crystal & space group & theory & result \\
\hline
tetragonal Al$_{2}$Pt$_{3}$Ta & P4/mmm, No. 123 & DFT (r2SCAN) & ΔE$_{f}$ -0.88 eV/atom \\
monoclinic CsO$_{3}$ (caesium ozonide) & P2$_{1}$/c, No. 14 & r2SCAN shifted to the HSE06 gap & direct optical absorption onset E$_{onset}$ at 1 μm⁻¹ 3.36 eV; calculated E$_{onset}$ − E$_{g}$ 0.11 eV; direct optical absorption onset E$_{onset}$ at 10 μm⁻¹ 3.42 eV; coefficient of direct absorption for 589 nm light 0.00 per μm; maximum theoretical PV efficiency for a 0.5-micrometer-thick absorber (direct absorption only) 0.6 % \\